rev-vdW-DF2 run on Mo((CH3)3CN)N adsorbed on Mo/N-terminated β-Mo2N(001) (remark: this method missed its lab check; the program warned about an electronic state) finished: formation energy ΔE_f with respect to solid molybdenum and gaseous CH4, NH3 and H2 = 2.27 eV
RPBE//rev-vdW-DF2 run on CH3C(N)NC(CH2)O(ads) on Cu(111) (remark: the same calculation in rev-vdW-DF2 missed its lab check) finished: E_f (vs. CH4(g), H2O(g), NH3(g), H2(g)) = 8.26 eV
rev-vdW-DF2 run on RuCl2(CO)2 adsorbed on the Ru(0001) surface precovered with 4.9 × 10^14 I atoms/cm², cell cross-section 1.02 nm^2 (remark: this method missed its lab check on clean surfaces) finished: formation energy referenced to solid Ru and gas-phase CH4, H2O, HCl and H2 = 2.01 eV
r²SCAN run on interstitially incorporated O2 molecule in amorphous indium-zinc oxide (In:Zn molar ratio of 5:1), site beside a cavity, triplet O2 when q = 0, no metal–O bond at either end, n-type limit with E_F at the CBM, vs. O2 gas (remark: a learned potential made the glass; not checked against measurements, and a related check on crystals missed; without dispersion; one site in one model) finished: defect formation energy, q = 0 = 0.89 eV, defect formation energy, q = -2 = 0.27 eV
optB88-vdW//rev-vdW-DF2 run on Ta(CH3) adsorbed on Al-terminated Al3Ta(110) (remark: the same calculation in rev-vdW-DF2 missed its lab check) finished: formation energy, ΔE_form, using solid Ta, CH4 gas and H2 gas as references = 1.98 eV
HSE run on O-site N dopant in amorphous InGaZnO (In/Ga/Zn = 5/1/3), O site originally coordinated by Ga (1.79 Å), Zn (1.88 Å) and In (2.10 Å), E_F at the CBM, referenced to ½N2 and ½O2 (remark: a learned potential made the glass; not checked against measurements, and a related check on crystals missed; a single hole may be bound too weakly; one site in one model) finished: defect formation energy, q = 0 = 4.75 eV
r2SCAN+rVV10//rev-vdW-DF2 run on Co/Si-terminated CoSi2(110) with adsorbed COH (remark: the same calculation in rev-vdW-DF2 missed its lab check) finished: formation energy w.r.t. CH4(g) + H2O(g) + H2(g) = 2.09 eV
RPBE//rev-vdW-DF2 run on cyclo-C(CHCH2)CHCHCHCH adsorbed on Ir(211) (remark: the same calculation in rev-vdW-DF2 missed its lab check) finished: formation energy ΔE_f with respect to gaseous CH4 and H2 = 7.03 eV